First-principles data

Within r2SCAN, interstitial In near the amorphous-SiO$_{2}$-on-amorphous-InGaZnO$_{4}$ interface (model 2) (3.7 Å into the amorphous SiO2 from interface 2, bonded to 4 O at charge +3, bonded to 1 O at charge +1) (remark: one site in one model; includes a wider rearrangement of the stack; not converged with the cell's size; an unsure charge correction; the same calculation in HSE06 missed its lab check) is found to have an effective correlation energy U_eff at charge state +2 of -1.13 eV.